* RbBiS2 (R-3m): PBEsol, with HSE06's band energies basal-plane hole mobility (tetragonal, trigonal or hexagonal crystal) 6 cm2/V·s, percentage of hole resistivity due to acoustic phonon scattering (rounded to the nearest 5%) 0.0 %
* Na2PtH4 (I4/mmm, tetragonal): PBEsol, with HSE06's band energies basal-plane hole mobility (tetragonal, trigonal or hexagonal crystal) 1 cm2/V·s, percentage of hole resistivity due to acoustic phonon scattering (rounded to the nearest 5%) 0.0 %